- alpha-aluminium oxide [R$\bar{3}$c, rhombohedral], chromium-on-aluminum substitution (CrAl), charge +1, spin 1, about C1 symmetry, nucleus: Cr with 6 O at 1.84 to 1.96 Å, part of the defect and with the most spin: r²SCAN on HSE06 geometries (remark: transition-metal guests' couplings missed their lab check; the orbital term is left out, and may be large; in a test radical the isotropic part was over 25% off the all-electron value) axial ⁵³Cr hyperfine coupling b (A∥ = a + 2b) 9.07 MHz